DFT results

When a neutral missing chromium atom (site 2 of 3) in ZnCr2O2Se2 (space group Cm) (28-atom cell, from the pure elements) is calculated with DFT-PBEsol, the defect formation enthalpy ΔHf is 1.87 eV.
We ran DFT-PBEsol on a neutral Li interstitial in Ge3N4 (space group P31c) (28-atom cell, Ge-rich) (remark: doubtful: it includes the strain energy of another functional's geometry) and found that its defect formation enthalpy ΔHf is -0.02 eV.
When a neutral missing antimony atom in La2SbBi (space group R-3m) (28-atom cell, from the pure elements) is calculated with DFT-PBEsol, the defect formation enthalpy ΔHf is 3.15 eV.
When a neutral missing titanium atom in half-Heusler TiPtSn (24-atom cell, from the pure elements) is calculated with DFT-PBE (remark: doubtful: it includes the strain energy of another functional's geometry), the defect formation enthalpy ΔHf is 3.68 eV.
When a neutral missing silicon atom (site 1 of 5) in ordered Sn0.375Si0.625 (space group P1) (32-atom cell, Si-rich) is calculated with DFT-PBE (remark: doubtful: it includes the strain energy of another functional's geometry), the defect formation enthalpy ΔHf is -0.35 eV.
When a neutral missing carbon atom in Nb2AlC MAX phase (space group P63/mmc) (32-atom cell, from the pure elements) is calculated with PET-OMAD-S (machine-learned potential), the defect formation enthalpy ΔHf is 2.50 eV.
When a neutral missing zinc atom in ordered Zn2Sn0.5Si0.5O4 (space group I-4) (28-atom cell, from the pure elements) is calculated with DFT-PBEsol, the defect formation enthalpy ΔHf is 6.22 eV.
We ran vdW-DF-cx on a neutral missing germanium atom (site 2 of 3) in ordered Si0.5Ge0.375Sn0.125 (space group P3m1) (32-atom cell, from the pure elements) (remark: doubtful: it includes the strain energy of another functional's geometry) and found that its defect formation enthalpy ΔHf is 2.29 eV.
We ran r2SCAN+SOC on a neutral missing niobium atom (site 2 of 2) in HfTa2Nb2C5 (hafnium tantalum niobium carbide) (space group Cm) (30-atom cell, from the pure elements) (remark: doubtful: it includes the strain energy of another functional's geometry) and found that its defect formation enthalpy ΔHf is 4.64 eV.
When neutral selenium on the gallium site (site 2 of 2) in γ-gallium selenide (space group R3m) (under -1% of biaxial strain in the (0001) plane, 28-atom cell, Ga-rich) is calculated with PBE+D3(BJ), the defect formation enthalpy ΔHf is 4.00 eV.
When a neutral missing zinc atom in CdHgZnS3 (cadmium mercury zinc sulfide) (space group P3m1) (24-atom cell, from the pure elements) is calculated with DFT-PBE, the defect formation enthalpy ΔHf is 3.66 eV.
We ran DFT-PBE on a neutral missing potassium atom in KNa2AuO2 (potassium sodium gold oxide) (space group Pnnm) (24-atom cell, from the pure elements) and found that its defect formation enthalpy ΔHf is 2.40 eV.